DFT results

crystal & space group & method & volume [Å³ per atom] \\
\hline
Mg$_{5}$VO$_{6}$ & C2/m & r2SCAN & 9.4 \\